DFT results

cubic Cu (Fm-3m, no. 225), under [211] uniaxial tensile stress
functional: r2SCAN
lateral strain ε_lat normal to the plane containing the load axis and [01-1] at 1% longitudinal tensile strain: -0.2 %
lateral strain ε_lat normal to the plane containing the load axis and [01-1] at 2.5% longitudinal tensile strain: -0.5 %
lateral strain ε_lat normal to the plane containing the load axis and [01-1] at 5% longitudinal tensile strain: -1.2 %
lateral strain ε_lat normal to the plane containing the load axis and [01-1] at 7.5% longitudinal tensile strain: -2.0 %

TiN (Fm-3m, no. 225), ordered alloy with Mn on 1 of 8 Ti sites, neutral Ti7MnN8 cell of symmetry Fm-3m, in tension along [100], other stresses relaxed
functional: r2SCAN
lateral strain ε_lat normal to the plane containing the load axis and [010] at 15% longitudinal tensile strain: -2.4 %
lateral strain ε_lat normal to the plane containing the load axis and [010] at 17.5% longitudinal tensile strain: -2.8 %
lateral strain ε_lat normal to the plane containing the load axis and [010] at 20% longitudinal tensile strain: -3.2 %

ZrN (Fm-3m), under a constant hydrostatic tension of 2 GPa, in tension along [111], other stresses relaxed, stress and strain counted from the hydrostatic state
functional: r2SCAN
remark: past the first instability in r2SCAN
lateral strain ε_lat normal to the plane containing the load axis and [1-10] at 50% longitudinal tensile strain: -4.5 %

cubic BP (F-43m, no. 216), under [110] uniaxial tensile stress
functional: r2SCAN
lateral strain ε_lat normal to the plane containing the load axis and [001] at 1% longitudinal tensile strain: 0.0 %
lateral strain ε_lat normal to the plane containing the load axis and [001] at 2.5% longitudinal tensile strain: 0.0 %
lateral strain ε_lat normal to the plane containing the load axis and [001] at 5% longitudinal tensile strain: 0.0 %
lateral strain ε_lat normal to the plane containing the load axis and [001] at 7.5% longitudinal tensile strain: -0.1 %
lateral strain ε_lat normal to the plane containing the load axis and [001] at 10% longitudinal tensile strain: -0.1 %
lateral strain ε_lat normal to the plane containing the load axis and [001] at 12.5% longitudinal tensile strain: -0.1 %